First-principles data

| formula | system | functional | breaking Nb–Cl bond length [Å] | Mayer bond order of the breaking Nb–Cl bond | breaking H–I bond length [Å] | Mayer bond order of the breaking H–I bond | distance between the Nb and I atoms of the bond being made [Å] | forming-bond Nb-I Mayer BO |
|---|---|---|---|---|---|---|---|---|
| first-order saddle point on the gas-phase protolysis pathway from NbCl3I2 + HI to NbCl2I3 + HCl | singlet path | ωB97X-D3(BJ) | 2.54 | 0.69 | 1.81 | 0.56 | 2.95 | 0.65 |